First-principles data

α-quartz SiO2 [P3221], Pt on Si's site, charge 0, spin 1, about C2 symmetry, nucleus: O with 1 Si at 1.62 Å and 1 Pt at 1.87 Å, 1.87 Å from the atom with the most spin, mean of 2 alike
functional: hybrid DFT (HSE06)
isotropic ¹⁷O hyperfine constant A_iso: -11.9 MHz
¹⁷O anisotropic HFCC A_aniso (A∥ = A_iso + 2A_aniso): -18.2 MHz
¹⁷O quadrupolar coupling constant CQ: -6.12 MHz
quadrupole asymmetry parameter: 0.79
Voronoi atomic spin population ρ: 0.225 electrons
local s-channel spin population (PAW-sphere projection): 0.004 electrons

monoclinic HfO2, Hf-site Al paired with O-site N, charge -1, spin 1/2, on the O site with 3 Hf at a mean 2.08 Å, about C1 symmetry, nucleus: O with 3 Hf at 2.04 to 2.14 Å, 2.81 Å from the atom with the most spin
functional: PBEsol on HSE06 geometries
remark: this charge is never the stable one
isotropic ¹⁷O hyperfine constant A_iso: -10.1 MHz
¹⁷O anisotropic HFCC A_aniso (A∥ = A_iso + 2A_aniso): -6.42 MHz
¹⁷O quadrupolar coupling constant CQ: 0.72 MHz
Voronoi atomic spin population ρ: 0.041 electrons